First-principles data

Formula & Space group & System & Method & Remark & Radial distance R of the 3 nearest O atoms from Gd [angstrom] & Gd–O bond-stretching stiffness for each of the 3 O atoms closest to Gd [eV/Å²] & Gd–O distance (4th to 6th nearest O atoms) [angstrom] & Gd–O stretching force constant for the 4th to 6th nearest O atoms [eV/Å²] \\
\hline
GaInZnO$_{4}$ & R3m & Gd$_\text{In}$, ordered model, charge q = 0 & DFT-PBEsol & its small supercell probably lowers the symmetry & 2.26 & 5.0 & 2.31 & 3.2 \\